Calculated properties

Within HSE06 hybrid DFT, alpha-zinc orthovanadate (remark: doubtful: it includes the strain energy of another functional's geometry) is found to have a formation energy from the elements of -2.04 eV per atom.